* KSi3AsS5 (P1): r2SCAN formation energy -0.77 eV/atom
* VF2 (No. 60): r2SCAN+U+rVV10 formation energy -2.99 eV/atom
* MnBaO2 (No. 63): r2SCAN+rVV10 formation energy -2.44 eV/atom
* TiO (No. 189): r2SCAN+U formation energy -2.61 eV/atom [experiment: TiO (cubic, Fm-3m): formation enthalpy = -519.7 kJ/mol, or -2.693 eV/atom (298 K)]
* Ce2NCl3 (No. 72): r2SCAN formation energy -2.48 eV/atom
* BaBiTeS2 (Cmce): r2SCAN+rVV10 formation energy -1.17 eV/atom
* PbBaO2 (No. 9): rev-vdW-DF2 formation energy -2.02 eV/atom
* PdLiO2 (No. 12): r2SCAN formation energy -1.07 eV/atom
* LiH4BO4 (No. 5): r2SCAN+rVV10 formation energy -1.67 eV/atom [experiment: LiH4BO4 (Pbca): formation enthalpy = -1627.5 kJ/mol]
* Os6HfY2 (No. 166): PBE formation energy -0.29 eV/atom
* PbCdCa2 (No. 225): PBE formation energy -0.51 eV/atom
* WTaB8 (No. 160): r2SCAN formation energy -0.20 eV/atom